r2SCAN+U gives CrSnO₄ (space group #14) a magnetic moment of 0.33 μB per atom. r2SCAN meta-GGA predicts that YbAl2Si2 (space group P-3m1) has an interband ε2 (3 eV) of 23 and an interband ε2 (5 eV) of 12. HSE06 hybrid DFT predicts that Sr₃Te₂O₉ (space group #194) has a calculated band gap of 4.30 eV. r2SCAN+rVV10 predicts that Cs2AgP (space group Cmcm) has a distance to the next valence band of 0.51 eV. r2SCAN meta-GGA predicts that ZrZnIn₂ (space group #123) has a mean Bader basin volume (Zr) of 16.6 Å³, a mean Bader basin volume (Zn) of 18.1 Å³ and a mean Bader basin volume (In) of 22.6 Å³. r2SCAN meta-GGA gives PtGe (space group #12) a plasma frequency of 5.67 eV, a rms Fermi velocity of 8.70 ×10⁵ m/s, a resistivity times mean free path of 13.9 ×10⁻¹⁶ Ω m², a lowest plasma frequency of 5.35 eV, a highest plasma frequency of 5.86 eV and a resistivity times mean free path along best axis of 13.0 ×10⁻¹⁶ Ω m². r2SCAN meta-GGA predicts that SrPtZn₁₁ (space group #12) has an absorption of a small sphere in water (400 to 700 nm) of 14 μm²/μm³ and an absorption of a small sphere in water (700 to 1350 nm) of 3.0 μm²/μm³. r2SCAN meta-GGA gives Cd2Nb2O7 (space group Fd-3m) a mean Bader charge (Cd) of 1.37 e, a mean Bader charge (Nb) of 2.93 e and a mean Bader charge (O) of -1.23 e. r2SCAN+U gives CoMnCrO₄ (space group #74) an electrons per atom (filled shells, Co 3d) of 7.1, a band centre from the valence band top (filled shells, Co 3d) of -2.68 eV, an electrons per atom (filled shells, Mn 3d) of 5.2, a band centre from the valence band top (filled shells, Mn 3d) of -2.30 eV, an electrons per atom (filled shells, Cr 3d) of 4.1 and a band centre from the valence band top (filled shells, Cr 3d) of -2.22 eV. r2SCAN meta-GGA predicts that zircon-type NbBO₄ has a mean Bader basin volume (Nb) of 8.3 Å³, a mean Bader basin volume (B) of 1.1 Å³ and a mean Bader basin volume (O) of 10.9 Å³. r2SCAN meta-GGA predicts that Nb₅Rh₆Pd (space group #71) has a volume of 15.4 Å³ per atom. r2SCAN meta-GGA gives chloromenite (Cu₉O₂(SeO₃)₄Cl₆) a formation energy of -0.78 eV per atom. r2SCAN meta-GGA predicts that CaSc₂Ga₃ (space group #123) has a states at the Fermi level per eV per atom of its element (Ca 3d) of 0.47, a states at the Fermi level per eV per atom of its element (Sc 3d) of 0.88, a states at the Fermi level per eV per atom of its element (Ga 4s) of 0.049 and a states at the Fermi level per eV per atom of its element (Ga 4p) of 0.26. r2SCAN+rVV10 gives BaCeCuTeS₂ (space group #63) a band centre from the valence band top (filled shells, Cu 3d) of -2.65 eV, an electrons per atom (filled shells, Te 5s) of 1.7, a band centre from the valence band top (filled shells, Te 5s) of -11.41 eV, an electrons per atom (filled shells, Te 5p) of 4.9, a band centre from the valence band top (filled shells, Te 5p) of -3.03 eV and an electrons per atom (filled shells, S 3p) of 4.9. r2SCAN+rVV10 gives CaInBi₄ (space group #63) a permittivity at 633 nm (ε1) of -20 and a permittivity at 633 nm (ε2) of 14. r2SCAN meta-GGA predicts that RhZn₅ (space group #65) has a wavelength (dip in reflectance) of 450 nm and a reflectance (dip in reflectance) of 50 %.